Simulation summary

Formula  Space group  System  Functional  Remark  Result  observed
Au1 Cu1 In1  -  thin (001)-oriented layer, slab thickness of about 14 Å, indexed in the ordered cell, In atoms nearest the surface replaced with Sn  DFT (PBEsol)  doubtful  work function 4.46 eV  -
Al3 Cu12 Ge1  Im-3m, #229  -  r2SCAN meta-GGA  -  volume 12.1 Å³/atom  -
BaMg2LaCo  P4/mmm  neutral Co vacancy, 30-atom cell  r2SCAN meta-GGA  -  density of states within about 0.4 eV of the Fermi level 0.690 states/eV per atom  -
rhombohedral Ni<sub>3</sub>Se<sub>2</sub>(10-10) surface  R32, #155  film thickness 5.1 Å  HSE06 hybrid DFT  doubtful: it includes the strain energy of another functional's geometry  surface energy 0.80 J/m2  -
Ca1 Co2 Ge1 Si1  I4mm, #107  Sn<sub>Si</sub>, site fraction 1/5  DFT (PBEsol)  -  density of states within about 0.4 eV of the Fermi level 0.558 states/eV per atom  -
Pt1 S6 Ta2  C2/m, #12  -  r2SCAN meta-GGA  -  density of states within about 0.4 eV of the Fermi level 0.099 states/eV per atom  -
B2 Ir1 Ni3  -  thin (100)-oriented layer, parent-cubic {111} orientation, thickness of about 11 Å, with replacement of the outermost iridium by palladium  EV93  -  density of states within about 0.2 eV of the Fermi level 0.418 states/eV per atom  -
Ag3 Ba1 Sb2(110) surface  C2/m, #12  film thickness 4.4 Å  r²SCAN+SOC  doubtful: the gap is so narrow that the bands may be crossed or inverted  calculated band gap 0.10 eV  -
Au1 Ba1 Bi1 Se3(010) surface  P2<sub>1</sub>/m, #11  film thickness 8.5 Å  WC  doubtful: the cells may differ in a second way, such as a distortion that only some of them made, so their differences needn't come from the stated change  ionization energy 5.47 eV  -
Ga4 Hg1 P4 Se1(11-20) surface  R3m, #160  film thickness 7.8 Å  HISS+SOC  -  calculated band gap 2.35 eV  -
K1 Na1 O2 Zn1(001) surface  C2/c, #15  film thickness 4.4 Å  HSE06 hybrid DFT  -  mean distance to the nearest neighbour 2.043 Å; distance between the film's outermost nuclei 2.994 Å; shortest distance between two atoms 1.789 Å  -
scheelite-type ZrSiO<sub>4</sub>  -  Ag<sub>Si</sub>, site fraction 1/4  r²SCAN+rVV10  -  calculated widest gap near the Fermi level 3.216 eV; calculated gap between filled and empty levels 0.549 eV  undoped ZrSiO4 (phase not stated): band gap = 6.5 eV
Al3 Ge2 La1  P6<sub>3</sub>/mmc, #194  neutral H<sub>i</sub>, periodic cell with 48 atoms  rev-vdW-DF2  -  density of states within about 0.4 eV of the Fermi level 0.396 states/eV per atom  -
Ga1 La1 Pd2(10-10) surface  R-3m, #166  film thickness 7.6 Å  HISS  -  calculated band gap 0.00 eV  -
B1 Rb1 S3  P2<sub>1</sub>/c, #14  Cs<sub>Rb</sub>, site fraction 1/8  HSE06 hybrid DFT  -  substitution energy -0.11 eV  -
TiNiCuZn  F-43m  Cd substituting for Cu, 1 in 8  HSE06 hybrid DFT  -  substitution energy 0.84 eV  -
Ag4 Ge2 Sr1(100) surface  Cmmm, #65  film thickness 4.4 Å  HISS  -  work function 3.47 eV  -
Nb2 S1  C2/m, #12  -  r2SCAN meta-GGA  -  energy of formation -0.80 eV/atom  -
Al3 Sn1 V12  Pmmm, #47  -  HSE06 hybrid DFT  -  density of states within about 0.4 eV of the Fermi level 0.917 states/eV per atom  -
Ba4 Mn1 O8 Ta1  Cmmm, #65  neutral H<sub>i</sub>, periodic cell with 28 atoms  mBEEF  -  net spin moment of the cell 9 μB; largest spin moment on one atom 4.458 μB  -
Al4 Nb1 Ru5  P4/mmm, #123  -  DFT (PBEsol)  -  lowest optical phonon at the zone centre (negative if imaginary) 75.60 cm⁻¹  -
Au1 Ge1 Li2  F-43m, #216  neutral V<sub>Au</sub>, supercell size: 32 atoms, reference: pure elements  PET-OMat-S (machine-learned potential)  -  defect formation energy 1.63 eV  -
Ca6 O8 Pt1  Fm-3m, #225  neutral V<sub>O</sub> (6-fold site), periodic cell with 30 atoms  HSE03  -  calculated widest gap near the Fermi level 2.739 eV; net spin moment of the cell 0.000 μB; largest spin moment on one atom 0.001 μB  -
La2ZrO5  Cmcm  neutral La vacancy, 32-atom cell  HSE06 hybrid DFT  -  calculated gap between filled and empty levels 2.542 eV; net spin moment of the cell 1 μB; largest spin moment on one atom 0.694 μB  -